At the HSE06 level, LiCaMnH8 in I-4 shows a calculated energy gap of 3.62 eV.